| formula | symmetry | system | functional | result |
|---|---|---|---|---|
| trigonal YSc4GaN6 | P-3m1, trigonal | - | LDA | lowest Γ-point phonon frequency excluding acoustic modes (imaginary reported as negative) 93.22 cm^-1 |
| rhombohedral ordered Mg0.5Zn0.5O | R3m, rhombohedral | uniaxial [11-20] strain of -1.5% | r2SCAN | average volume per atom 11.8 A^3/atom |